Computed values

DFT-r2SCAN gives tetragonal IrCuGe4 in I4/mcm, #140 a permittivity at 633 nm (ε1) of 10 and a permittivity at 633 nm (ε2) of 33.
r²SCAN+U gives MgFeP2O7 in P-1 a mean electron mass of 9.80 electron masses.